Simulation summary

According to r2SCAN, cubic Cl2Sr has a net spin moment of 0.00 μ_B/atom.